{"formula": "LiInTe2", "sg": "P-3m1", "case": "at 6 GPa", "xc": "HSE06", "calculated smallest direct gap [eV]": 1.661, "experiment": "LiInTe2 (chalcopyrite, I-42d) at ambient pressure: band gap 1.46 eV"}
{"formula": "ZrSe2Br2", "sg": "C2/m", "case": "-3.6% (001) biaxial strain, out-of-plane dimension fixed", "xc": "HSE06+D3", "calculated smallest direct gap [eV]": 2.083, "energy relative to the unstrained cell [meV/atom]": 22.16, "mean in-plane stress, positive in tension [GPa]": -3.684}
{"formula": "Ca2In2O5", "sg": "I-42m", "xc": "GW (G₀W₀@r2SCAN)", "calculated smallest direct gap [eV]": 3.038}
{"formula": "ordered In0.5Al0.5P0.5Sb0.5", "sg": "Pmm2", "case": "pressure: 0.5 GPa", "xc": "TASK", "calculated smallest direct gap [eV]": 1.218}
{"formula": "Zr2TiHfO8", "sg": "C222", "case": "on the lattice of Zr2TiGeO8", "xc": "r2SCAN0", "calculated smallest direct gap [eV]": 5.917}
{"formula": "LiAuAl2S4", "sg": "I-4", "xc": "DSH", "calculated smallest direct gap [eV]": 4.037}
{"formula": "B1 CaSe", "case": "ε_[111] = +1%, uniaxial", "xc": "mBJ", "calculated smallest direct gap [eV]": 3.691, "experiment": "unstrained CaSe (NaCl structure, Fm-3m): smallest direct gap 4.9 eV (2 K, at X)"}
{"formula": "Mg4SSeTe2", "sg": "P3m1", "xc": "r2SCAN", "calculated smallest direct gap [eV]": 2.287}
{"formula": "Ca2MgTe3", "sg": "P-3m1", "xc": "M08-HX", "calculated smallest direct gap [eV]": 5.579}
{"formula": "Ba2NCl", "sg": "R-3m", "xc": "HSE06", "calculated smallest direct gap [eV]": 1.964}
{"formula": "ordered Mg0.2Hg0.6Zn0.2Te", "sg": "R3m", "case": "pressure: 3 GPa", "xc": "MS0", "remark": "doubtful: the gap is so narrow that the bands may be crossed or inverted", "calculated smallest direct gap [eV]": 0.022}
{"formula": "ordered In0.2Al0.8Sb0.2As0.8", "sg": "Imm2", "case": "+1.5% (001) biaxial strain, out-of-plane dimension fixed", "xc": "HSE06", "calculated smallest direct gap [eV]": 1.547}
{"formula": "MgIn2O4", "sg": "Fd-3m", "case": "fixed CdIn2O4 cell", "xc": "MGGAC", "calculated smallest direct gap [eV]": 2.479}
{"formula": "ScInO3", "sg": "R-3", "xc": "PBEsol0", "calculated smallest direct gap [eV]": 5.715}
{"formula": "Nb2Ru3Sn2", "sg": "R3m", "xc": "mBEEF", "calculated smallest direct gap [eV]": 0.965}
{"formula": "rhombohedral LaGaO3", "xc": "MS0", "calculated smallest direct gap [eV]": 4.216, "experiment": "LaGaO3 (orthorhombic perovskite, Pnma): band gap 4.4 eV"}